When the gas-phase dissociative electron attachment e⁻ + PtCl2(PMe3) → PtCl(PMe3)⁻ + Cl is calculated with PBE0-D3(BJ)//ωB97X-D3(BJ) (remark: not checked against measurements), the 0 K thermochemical threshold energy is 1.25 eV.

When the gas-phase dissociative electron attachment e⁻ + InF3(NHMe2) → InF2(NHMe2) + F⁻ is calculated with CCSD(T)//ωB97X-D3(BJ) (remark: not checked against measurements), the 0 K thermochemical threshold energy is 1.57 eV.